We ran HSE06 on tetragonal TaRhO4 (No. 109) and found that its calculated Eg^dir is 2.76 eV.
When rhombohedral Bi3SnSb6 (No. 166) is calculated with r2SCAN+rVV10, from the Fermi surface, the average Drude plasma frequency is 1.79 eV.
When KLiLu2O4 (P-3m1) is calculated with HSE06, the optical dielectric constant is 3.15, the wavenumber of the lowest optical phonon at the Γ point is 30 cm^-1 and the highest zone-centre phonon wavenumber with the longitudinal-optical (LO) correction is 917 cm^-1.
When trigonal ordered Mg0.125Zn0.875O (No. 156) is calculated with HSE06, the lattice thermal conductivity along the most conductive direction at 300 K from the Boltzmann transport equation with HSE06 is 37.09 W/(m·K).
We ran r2SCAN+rVV10 on tetragonal AlAuHg2Te4 (No. 121) and found that its atomic volume is 32.1 Å³ per atom.
We ran r2SCAN+rVV10 on NdBiTe (P4/nmm) and found that its atomic volume is 31.2 Å³ per atom.
We ran r2SCAN on rhombohedral Cu2YCa2Si2S (No. 166) and found that its density is 3.90 g/cm3, its energy relative to competing phases is 42 meV/atom, its cohesive energy Ec is 4.57 eV atom⁻¹ and its electronic DOS g(EF) is 0.22 per eV per atom.
We ran r2SCAN on monoclinic HfAl2O5 (No. 14) and found that its net spin moment is 0.00 μB/atom.